{"formula": "Au4InP10", "sg": "R3m", "case": "neutral Au vacancy (3-fold site), 30-atom cell", "xc": "hybrid DFT (HSE06)", "density of states within about 0.4 eV of the Fermi energy [states/eV per atom]": 0.241}
{"formula": "rhombohedral Hf₃Zr₃TiN₈", "sg": "R3̄m", "xc": "r2SCAN+SOC", "density of states within about 0.4 eV of the Fermi energy [states/eV per atom]": 0.234}
{"formula": "triclinic Sc₃S₄", "sg": "P1̄", "case": "tellurium on the sulfur site (5-fold site), 1 of 16 replaced", "xc": "DFT (r2SCAN)", "density of states within about 0.4 eV of the Fermi energy [states/eV per atom]": 0.321}
{"formula": "tetragonal Hf₂VC₃", "sg": "I4/mmm", "xc": "BLYP", "density of states within about 0.4 eV of the Fermi energy [states/eV per atom]": 0.423}
{"formula": "TaW₂SnS₈", "case": "neutral missing sulfur atom (next to 1 Ta and 2 W) in a sheet, cell size N_atoms = 36", "xc": "HSE12s", "density of states within about 0.4 eV of the Fermi energy [states/eV per atom]": 0.271}
{"formula": "cubic YbNiSb", "sg": "F4̄3m", "case": "aluminum on the nickel site, 1 of 8 replaced", "xc": "DFT (r2SCAN)", "remark": "4f moments left out", "density of states within about 0.4 eV of the Fermi energy [states/eV per atom]": 0.733, "total spin moment per cell [Bohr magnetons]": 0.001, "highest spin magnetic moment among all atomic sites [Bohr magnetons]": 0.000}
{"formula": "trigonal Ta₃W₂Mo₄", "sg": "P3̄m1", "case": "hafnium on the tantalum site (14-fold site), 1 of 12 replaced", "xc": "DFT (PBEsol)", "density of states within about 0.4 eV of the Fermi energy [states/eV per atom]": 0.514}
{"formula": "Ti3Te5", "sg": "P-1", "case": "S substituting for Te (site 4 of 5), 1 in 20", "xc": "HSE03", "density of states within about 0.4 eV of the Fermi energy [states/eV per atom]": 0.497}